Within r2SCAN, Pb2InGeS5 (Cmc21) is found to have a Pb 6s contribution to N(EF) in states per eV per Pb atom of 0.003, a Pb 6p contribution to N(EF) in states per eV per Pb atom of 0.13, an In 5s contribution to N(EF) in states per eV per In atom of 0.25, an In 5p contribution to N(EF) in states per eV per In atom of 0.017, a Ge 4s contribution to N(EF) in states per eV per Ge atom of 0.11 and a Ge 4p contribution to N(EF) in states per eV per Ge atom of 0.067.

Within HSE06, tetragonal Rb₂K₂OI₂ (I4/mmm, #139) is found to have a calculated energy gap of 2.44 eV.